DFT results

According to DFT-r2SCAN, BiGa3S6 (R3) has a calculated energy band gap of 1.52 eV. According to DFT-PBE, B2Co2Er (I4/mmm) (remark: 4f moments left out) has a net magnetization of 0.00 μ_B/atom.